- reaction Ir(EtCp)(cod)* → Ir(EtCp)* + cod* on Ir(211) precovered with 7.7 O per nm², 1.82 nm² cell, cod: 1,5-cyclooctadiene: optB88-vdW//rev-vdW-DF2 (remark: the same calculation in rev-vdW-DF2 missed its lab check on clean surfaces' barriers) activation energy (E<sub>a</sub>) relative to the adsorbed reactant state 1.18 eV